## KNa2AsO4 (I-42m)
PBEsol results
remark: doubtful
hole effective mass mh* harmonically averaged over directions: 4.255 m0

## Ba3Sc4O9 (R-3), +3% biaxial strain in the (11-20) plane
DD-r²SCANH results
theoretical band-gap energy: 5.75 eV

## RbK2ScCl6 (R-3)
PET-OMat-S (machine-learned potential) results
C44: 5.92 GPa
frequency of the highest optical mode at Γ in the computed cell: 264.2 cm^-1
E_mix (ref. K3ScCl6 and Rb3ScCl6, both R-3): 5.026 meV atom⁻¹
νH: 0.336
aggregate compressional wave velocity VP: 3.225 km/s
transverse acoustic velocity vT in polycrystalline form: 1.603 km/s

## monoclinic K2S4SnTh (P2/m)
PBEsol results
static dielectric constant: 22.0

## Sn2Si3 (Cm)
PET-OMat-S (machine-learned potential) results
lowest q = 0 optical phonon frequency ν_opt (minus sign if imaginary): 44.16 cm^-1

## orthorhombic Au3S2Te2V (Cmm2)
r2SCAN results
average volume per atom: 27.3 Å³ per atom

## NbPdS2 (P-6m2)
PET-OMat-S (machine-learned potential) results
isotropic shear modulus μ (Hill approximation): 34.10 GPa
E_Hill: 91.46 GPa
C11: 114.9 GPa
C12: 47.70 GPa
C13: 75.44 GPa
C33: 368.6 GPa

## hexagonal H6Mo5W (P-62m)
LDA results
remark: doubtful: it includes the strain energy of another functional's geometry
E_mix (ref. WH and MoH, both P63/mmc): -1.205 meV atom⁻¹

## tetradymite-type Bi2SeTe2, +3% [1-100] uniaxial strain, lateral dimensions fixed
PET-OMat-S+D3(BJ) (machine-learned potential) results
lowest q = 0 optical phonon frequency ν_opt (minus sign if imaginary): 36.04 cm^-1

## Y3Sc2InN6 (P2/m)
HSE06 results
average distance from Sc to its 6 nearest neighbors: 2.333 Å
average distance from Y to its 6 nearest neighbors: 2.365 Å

## Ba4H4ICl3 (I4mm)
PBEsol results
theoretical band-gap energy: 2.89 eV

## monoclinic AlBiO3 (C2/m), +1% (001) biaxial strain
DD-r²SCANH results
theoretical band-gap energy: 4.48 eV

## monoclinic S2Sc6Se2Te5 (C2/m)
rVV10 results
compression modulus: 31 GPa

## Lu2Ni2Te (P-6m2)
r2SCAN results
lowest q = 0 optical phonon frequency ν_opt (minus sign if imaginary): 65.92 cm^-1

## orthorhombic AgCu3 (Pmmm)
SCAN results
density of states N(E) averaged over approximately EF ± 0.2 eV: 0.294 states/eV per atom

## monoclinic Ga3NbV2 (C2/m)
HISS results
density of states N(E) averaged over approximately EF ± 0.2 eV: 0.399 states/eV per atom

## tetragonal magnesium selenate (MgSeO4) (I-4)
r2SCAN results
theoretical band-gap energy: 4.91 eV

## CaPbO3 (R-3), on the lattice of CaSnO3
PBEsol results
remark: without LO-TO splitting
highest Γ-point phonon frequency: 600 cm^-1

## rhombohedral Al2Cd3Se6 (R3)
LDA results
average volume per atom: 26.3 Å³ per atom

## Ti3RuCN (Imm2)
MACE-MPA-0 (machine-learned potential) results
compression modulus: 170 GPa

## PbCd3TeSSe2 (Cm)
MACE-MPA-0 (machine-learned potential) results
E_f: -0.50 eV per atom

## CaPd2AsP3 (Imm2), +2.4% biaxial strain in the (001) plane, other dimensions held
BEEF-vdW results
theoretical band-gap energy: 0.00 eV

## FrScTe2 (P63/mmc)
r2SCAN results
me*: 0.60 m0

## tetragonal CMo2Si2Sr (P4/mmm)
BLYP results
density of states N(E) averaged over approximately EF ± 0.2 eV: 0.526 states/eV per atom